DFT results

FeF3 (space group P6322) by HSE06 => average altermagnetic spin splitting (HSE06) 0.057 eV